Computed values

formula  case  theory  remark  size of the quadrupole coupling C_Q of ¹⁷O (mean over the 7 sites where it's bonded to 2 In, 1 Ga and 1 Zn) [MHz]  size of the quadrupole coupling C_Q of ¹⁷O (mean over the 3 sites where it's bonded to 2 In and 2 Zn) [MHz]  size of the quadrupole coupling C_Q of ¹⁷O (mean over the 4 sites where it's bonded to 3 In and 1 Zn) [MHz]  size of the quadrupole coupling C_Q of ¹⁷O (mean over the 5 sites where it's bonded to 1 In and 2 Ga) [MHz]  size of the quadrupole coupling C_Q of ¹⁷O (mean over the 3 sites where it's bonded to 1 In, 2 Ga and 1 Zn) [MHz]  size of the quadrupole coupling C_Q of ¹⁷O (mean over the 4 sites where it's bonded to 1 In, 1 Ga and 1 Zn) [MHz]
amorphous InGaZnO4  O atom (of those within 4 Å) whose 1s level changes most at an O vacancy holding one H (charge +1)  r2SCAN  such values missed their lab check; a learned potential made the glass; some sites aren't minima in HSE06; some sites include a lasting rearrangement of the glass  2.70  1.89  2.38  5.77  2.73  4.86